Simulation summary

crystal	case	theory	remark	oxygen-17 quadrupolar coupling C_Q [MHz]
amorphous InGaZnO4 (cooled at 3 K/ps)	O atom (bonded to 1 In and 2 Ga; 3.60 Å from the defect) at an O vacancy (charge 0; the missing O was bonded to 2 Ga and 1 Zn; nearest metals Ga at 1.4 Å, Zn at 1.4 Å, Ga at 2.1 Å, Zn at 3.5 Å and Zn at 3.6 Å)	LAK on r2SCAN geometries	such values missed their lab check; a learned potential made the glass	4.95